Within r2SCAN, AsB3O6 (space group C2) (remark: without LO-TO splitting) is found to have a highest optical phonon frequency at Γ of 1472 cm-1.
LaPd2Ga (space group R-3m) (on the lattice of LaPd2Sn) was studied in r2SCAN, where its basal-plane ρλ equals 10.12 10⁻¹⁶ Ω m² and its ρ$_{0λ}$ along c equals 24.48 10⁻¹⁶ Ω m².